The reaction O-H* + HfCp(OMe)3 → O-Hf(C5H5)(OMe)2* + MeOH (HfCp(OMe)3 = (cyclopentadienyl)trimethoxohafnium) at a full inhibitor layer of acetic acid (bound by AcOH + OH* → C2H3O2* + H2O; 3.4 per nm²), less one molecule per cell, on a-SiO2 with a surface OH coverage of 4.1 per nm² (surface cell area 1.45 nm², p = 10 Pa) was studied in transition-state theory on ωB97M-V//r2SCAN+rVV10 (remark: not checked against measurements; one patch of a glass that a learned potential made; the slab has a lower form; with estimated vibrations), where its Arrhenius activation energy of the reaction from the adsorbed state at 250 °C equals 0.64 eV, its log10 of the rate constant from the adsorbed state in s⁻¹ at 250 °C equals 6.9, its common logarithm of the rate coefficient for the reverse process (per second) at 250 °C equals 6.3, its E_a for desorption of the gaseous product (Arrhenius, 250 °C) equals 0.50 eV, its log10 of the desorption rate constant of the gaseous product in s⁻¹ at 250 °C equals 12.1 and its decadic logarithm of the reaction probability per incident molecule at 250 °C equals -3.0.
Within r2SCAN+rVV10, a free-standing (100) film of 2 cation layers cut from polar orthorhombic (Pca21) ZrO2 (polar axis c, with 2 × (O replaced by 2 F) on each face per 26 Å² cell) (remark: not checked against measurements) is found to have a surface stress component parallel to the 5.06 Å lattice vector (positive = tensile) of 0.46 N/m, a transverse surface stress (90° to the 5.06 Å cell axis, tensile > 0) of -0.36 N/m and a magnitude of the surface stress f_xy (x along the 5.06 Å cell edge) of 0.59 N/m.
the gas-phase InCl3 + SiH3 → InCl2 + SiH3Cl abstraction transition state (via the spin-doublet route) was studied in ωB97X-D3(BJ), where its length of the In-Cl bond being cleaved equals 2.54 Å, its Mayer bond order of the scissile indium–chlorine bond equals 0.47, its d(Si–Cl) of the forming bond equals 2.37 Å and its Mayer bond order between the bond-forming Si and Cl atoms equals 0.66.
Within optB88-vdW//r2SCAN+rVV10, the reaction Mo(NMe2)4 → C8H23MoN4* + H* (by C-H scission; Mo(NMe2)4 = tetrakis(dimethylamido)molybdenum) on W(110) (clean surface) (1.13 nm² of surface per supercell) (remark: not checked against measurements; other bonds change too) is found to have a ΔE_rxn (separated reactants → adsorbed products) of -5.16 eV.
Within RPBE//rev-vdW-DF2, the reaction Nb(CH3)3Cl2(g) + 3 SiH3CH3(g) → NbSi2(s) + SiCl2(g) + 3/2 H2(g) + 6 CH4(g) (remark: this method missed its lab check, putting depositions too far uphill) is found to have a reaction energy from total electronic energies of -4.10 eV, a thermodynamic driving force as ΔG of reaction at 200 °C, each gas at 1 bar of -6.01 eV, a thermodynamic driving force as ΔG of reaction at 300 °C, each gas at 1 bar of -6.45 eV and a thermodynamic driving force as ΔG of reaction at 400 °C, each gas at 1 bar of -6.88 eV.
Within r2SCAN+rVV10, an orthorhombic (Pca2_1) ZrO2(001) ferroelectric capacitor with Al(111) electrodes at zero bias (8 cation planes thick, fcc Al strained to fit the film, abrupt single-domain model, polarization counted from cubic fluorite, at the interface that the polarization points away from) (remark: not checked against measurements; the electrode is strained by up to 6.5%) is found to have an O(film)–Al(electrode) contacts per unit interface area of 7.5 per nm², a minimum O(film)–Al(electrode) interatomic distance d_min of 1.78 Å, an average length of interfacial contacts between O atoms of the film and Al atoms of the electrode of 1.78 Å, a Zr(film)–Al(electrode) contacts per unit interface area of 22.5 per nm², a minimum Zr(film)–Al(electrode) interatomic distance d_min of 3.42 Å and an average length of interfacial contacts between Zr atoms of the film and Al atoms of the electrode of 3.49 Å.
SiH3SiHSiH3* dissociation into SiH3SiH* and SiH3* on the Co/Si-terminated CoSi2(110) surface was studied in harmonic transition-state theory on RPBE//rev-vdW-DF2 (remark: an adsorbate has partly split; the barrier may be far too high, as the path may not begin at the reactant's lowest pose; no saddle, as the path falls straight to the products), where its log10 of the forward rate coefficient in s⁻¹ at 200 °C equals 7.5, its log10 of the forward rate coefficient in s⁻¹ at 300 °C equals 8.6 and its log10 of the forward rate coefficient in s⁻¹ at 400 °C equals 9.3.
Within PBEsol, wurtzite GaN with Li on 2.08% of the cation sites and Zr on 4.17% of the cation sites (stress-free, one quasi-random Ga45Zr2LiN48 cell) (remark: not checked against measurements) is found to have an ε_11^S (static, ⊥ c) of 10.53 and an ε_33^S (static) of 11.96.
one fluorine atom incorporated on the silicon sublattice of Ti5Si3 at 2.6 Å below the Si/Ti-terminated (0001) face (off-site relaxation of F) was studied in BEEF-vdW on rescaled rev-vdW-DF2 geometries (remark: the same calculation in rev-vdW-DF2 missed its lab check on pure metals), where its substitution energy of F for Si (F referenced to gas-phase HF minus ½ H2, Si to solid Si) equals 2.21 eV.
Within r2SCAN-D4/SMD//B3LYP-D4 with no outer waters, complex formation in water (C7H4O3²⁻ + [In(H2O)6]³⁺ ⇌ [In(C7H5O3)(OH)(H2O)4]⁺ + H2O) (ligand, in any protonation state: salicylate) (remark: the same calculation in ωB97M-V/SMD missed its lab check; the method's mean absolute error on like measurements is 8.8 log units) is found to have a common logarithm of the equilibrium binding constant at 25 °C of 31.2.
Within r2SCAN+rVV10, tetragonal (P42/nmc) Hf0.5Zr0.5O2 with Be on 9.38% of the cation sites and compensating vacancies on 4.69% of the O sites (stress-free, one quasi-random Zr15Hf14Be3O61 cell) (remark: the tetragonal cell is distorted, and is tetragonal only on average) is found to have a mean Born dynamical charge of Be of 2.00 e, a mean Born dynamical charge of Hf of 5.17 e, a mean Born dynamical charge of Zr of 5.30 e and a mean Born dynamical charge of O of -2.59 e.
Within PBE0-D3(BJ)/SMD//B3LYP-D4 with 12 explicit outer waters, the reaction [Ru(H2O)6]³⁺ + NO2⁻ ⇌ [Ru(NO2)(H2O)5]²⁺ + H2O in aqueous solution (ligand, in any protonation state: nitrite) (remark: the same calculation in ωB97M-V/SMD missed its lab check; the method's mean absolute error on like measurements is 2.2 log units) is found to have a common logarithm of the equilibrium binding constant at 25 °C of 11.6.